{"compound": "TaAl3", "space_group": "I4/mmm", "system": "D022 structure, in tension along [101], other stresses relaxed", "method": "RPBE", "true stress at 1% tensile strain [GPa]": 2.34, "true stress at 2.5% tensile strain [GPa]": 5.52, "true stress at 5% tensile strain [GPa]": 9.97, "true stress at 7.5% tensile strain [GPa]": 13.4, "true stress at 10% tensile strain [GPa]": 15.7, "true stress at 12.5% tensile strain [GPa]": 17.0}
{"compound": "monoclinic HfO2", "space_group": "P21/c", "system": "C on O's site next to S on O's site, charge -1, spin 1/2, on the O site with 4 Hf at a mean 2.20 Å and the O site with 3 Hf at a mean 2.08 Å, about C1 symmetry, nucleus: O with 4 Hf at 2.12 to 2.31 Å, 2.76 Å from the atom with the most spin", "method": "DFT-HSE06", "remark": "this charge is never the stable one", "¹⁷O A_iso [MHz]": -4.90, "¹⁷O dipolar hyperfine coupling T (A∥ = a_iso + 2T) [MHz]": -1.94, "¹⁷O quadrupole coupling constant [MHz]": -0.87, "quadrupole asymmetry parameter": 0.88, "local spin population from Voronoi analysis [electrons]": 0.010, "s-orbital spin population in the atom's PAW sphere [electrons]": 0.001}
{"compound": "ordered Hf₀.₅Zr₀.₅O₂", "space_group": "Pc", "system": "silicon-carbon pair (Si_Hf–C_O), polar orthorhombic phase, Hf and Zr in alternate (001) planes, charge +1, spin 1/2, on the O site with 2 Hf and 1 Zr at a mean 2.11 Å, about C1 symmetry, nucleus: O with 1 Si at 1.66 Å and 2 Zr at 2.10 to 2.20 Å, 2.76 Å from the atom with the most spin", "method": "PBEsol on HSE06 geometries", "¹⁷O A_iso [MHz]": -11.1, "¹⁷O dipolar hyperfine coupling T (A∥ = a_iso + 2T) [MHz]": -4.47, "¹⁷O quadrupole coupling constant [MHz]": -2.04, "local spin population from Voronoi analysis [electrons]": 0.031}
{"compound": "individual Ag atom on an uncovered RuO₂(110) substrate", "method": "transition-state theory on r2SCAN+rVV10 with rev-vdW-DF2's prefactor", "remark": "this method missed its lab check on barriers; the slab's magnetism may be an artefact; only a scale, as the barrier is under 3 kT", "hopping rate per path in the easiest direction at 100 °C [s⁻¹]": 2e+11, "hopping rate per path in the easiest direction at 250 °C [s⁻¹]": 4.2e+11, "hopping rate per path in the easiest direction at 400 °C [s⁻¹]": 6.3e+11}
{"compound": "ZnTe (space group F-43m) doped with Li to 1.1×10²¹ cm⁻³ (6.25% substitution of Zn)", "system": "neutral dopant repeated periodically, cell clamped at the dopant-free r2SCAN+rVV10 lattice, SO coupling ignored", "method": "TASK on r2SCAN geometries", "remark": "not checked against measurements", "VBM position above EF in the charged, jellium-compensated undoped cell with the same hole count [eV]": 0.257}
{"compound": "Si2N2O", "space_group": "Cmc21", "system": "B on Si's site next to N on O's site, charge -1, spin 1/2, about C1 symmetry, nucleus: N with 3 Si at 1.71 to 1.74 Å, 2.72 Å from the atom with the most spin", "method": "DFT-HSE06", "isotropic ¹⁴N hfcc [MHz]": 8.25, "¹⁴N dipolar HFCC A_dip (A∥ = A_iso + 2A_dip) [MHz]": 2.04, "¹⁴N nuclear quadrupole coupling constant [MHz]": -2.13, "quadrupole asymmetry parameter": 0.07, "local spin population from Voronoi analysis [electrons]": 0.035, "s-orbital spin population in the atom's PAW sphere [electrons]": 0.003}
{"compound": "clean (101̄0)-oriented GaN surface", "system": "O atom (in C5HF6O2; bonded to C, and to Ga of the surface; O-C 1.32 Å, O-surface Ga 1.87 Å) of reacted hexafluoroacetylacetone (enol) (split into C5HF6O2 (on Ga and N) and H (on N)), 1.01 nm⁻² coverage", "method": "HSE06 ΔSCF on r2SCAN+rVV10 geometries", "remark": "not checked against measurements; other products may be lower", "O 1s CLBE shift referenced to the O bonded to C in the free Hhfac molecule [eV]": -2.27}
{"compound": "amorphous oxide with a metal composition of In:Ga:Zn = 10:1:1", "system": "In atom (bonded to 6 O; 3.65 Å from the defect) at an O vacancy with one H 3.3 Å away (charge -1; as H on metal; the missing O was bonded to 2 Ga and 1 Zn; the metals nearest to the vacant site are Ga at 1.6 Å, In at 2.0 Å, Ga at 2.2 Å, Zn at 3.3 Å and In at 3.7 Å)", "method": "LAK on r2SCAN geometries", "remark": "such values missed their lab check, which had only other elements; a learned potential made the glass; it may ionize in a larger cell; metals trap two of the electrons, and in HSE06 such forms are almost never as stable as charge +1; includes a lasting rearrangement of the glass", "indium-115 quadrupolar coupling C_Q [MHz]": 280}
{"compound": "H interstitial defect near the Al₂O₃–In₀.₅Ga₀.₅As(110) interface", "system": "0.1 Å into the In0.5Ga0.5As from interface 2, the lower (110) face of In0.5Ga0.5As against Al2O3, bonded to 1 As at charge +1, bonded to 1 Ga at charge -1", "method": "HISS", "remark": "one site in one model; one charge is only metastable; its depth differs with its charge; the same calculation in HSE06 missed its lab check", "ε(+1/0) − E_VBM, In₀.₅Ga₀.₅As [eV]": 1.33}
{"compound": "hydrolysis of SiF₃–NHBH₂ (a cluster mimicking SiBN) at the Si–N bond promoted by H₃PO₄(aq)", "system": "1 M etchant, 3 more waters treated explicitly, associative channel", "method": "LC-ωPBE-D3(BJ)/SMD//B3LYP-D4", "remark": "this method missed its lab check; no saddle was found, so a constrained structure stands in for it", "Gibbs free energy change at 25 °C from the separated reactants to transition state 1 (Si-O bond-forming step) [kJ mol⁻¹]": 50.9}
{"compound": "bond scission in CH₃CH₂CH₂C* yielding CH₃CH₂CHC* + H* on Si-terminated HfSi(210) (axes chosen so that b < c < a)", "method": "harmonic transition-state theory on optB88-vdW//rev-vdW-DF2", "remark": "the same calculation in rev-vdW-DF2 missed its lab check on barriers", "log10 of the forward rate coefficient in s⁻¹ at 200 °C": 7.9, "log10 of the forward rate coefficient in s⁻¹ at 300 °C": 8.8, "log10 of the forward rate coefficient in s⁻¹ at 400 °C": 9.5, "log10(k_rev/s⁻¹) at 300 °C, per site at unit coverages": 9.1}
{"compound": "amorphous phase of Ga₂O₃", "system": "reaction Ga-O + HBr → Ga-Br + H-O of one molecule with one Ga-O bond, attack at Ga 4-fold coordinated by O, leaving O 2-fold coordinated by Ga with a 103° bond angle, one 1.79 Å bond chosen for low TS and product energies", "method": "PBE0-D3(BJ) on r2SCAN+rVV10 geometries", "remark": "a learned potential made the glass", "calculated electronic gap of the cell at k = 0 before the gas molecule enters [eV]": 4.58}
{"compound": "clean Ir(111) surface", "system": "surface Ir atom (bonded to 9 Ir, and to Hf of the adsorbate; 0.1 Å above the adsorbate-free surface's top heavy atom; one of 2 alike) beside intact adsorbed HfCp(NMe2)3, 0.98 nm⁻² coverage", "method": "RPBE ΔSCF on r2SCAN+rVV10 geometries", "remark": "its lab check passed, but had no case like this; partly dissociated, with a bond stretched by over 18%", "Ir 4f7/2 core-level binding energy (CLBE, Fermi-level reference, aligned to one measured peak) [eV]": 60.30, "Ir 4f7/2 relative binding energy (substrate line set to zero) [eV]": -0.51}
{"compound": "a Si dangling bond (backed by two Si and one O) near the interface of HfO2 on Si(001)", "system": "0.4 Å into the Si from interface 1, the upper (001) face of Si against HfO2, total charge 0, reaction: Si-H + HF → Si-F + H2", "method": "r2SCAN+rVV10", "remark": "one path at one site in one model; not checked against measurements", "forward barrier height [eV]": 0.63, "barrier height for the reverse reaction [eV]": 1.65, "total-energy change from initial to final state [eV]": -1.02}
{"compound": "hydroxyl-covered (0001) face of alpha-Al₂O₃ with 15.3 bridged OH groups/nm²", "system": "band of the bend of OH bonded to two Al (the 2nd highest in wavenumber of 3 such; 2 modes per cell) at the reacting site before the step O-H* + Si(nPr)Cl3 → O-Si(nPr)Cl2* + HCl, 1.4 nm² per periodic cell", "method": "r2SCAN+rVV10", "remark": "not checked against measurements; less sure, as it couples to atoms that were held", "IR intensity per cell with the field normal to the surface [km/mol]": 4.8}
{"compound": "2H-aluminum nitride", "system": "vacancy-boron pair (v_N–B_Al), Cs-symmetric defect, net charge +1", "method": "RPBE at r2SCAN's lattice", "mean B–N distance (defect B to 3 N neighbours) [Å]": 1.532}